Computed values

Ru(0001), with a quarter layer of O in hcp hollows (2×2), surface Ru atom (bonded to 9 Ru, and to F of the adsorbate; 1.2 Å below the adsorbate-free surface's top heavy atom; one of 2 alike) beside intact adsorbed WF6, coverage 0.99 per nm² by r²SCAN ΔSCF on r²SCAN+rVV10 geometries (remark: its lab check passed, but had no case like this; partly dissociated, with a bond stretched by over 18%; a bond of the surface opens) -> binding energy of the Ru 3d5/2 photoemission line (zero at the Fermi level, calibrated using one measured line) 279.88 eV, Ru 3d5/2 core-level shift with respect to the substrate line -0.12 eV, Ru 3d5/2 initial-state shift vs. the substrate line -0.05 eV, ΔBE_final(Ru 3d5/2) vs. substrate peak -0.07 eV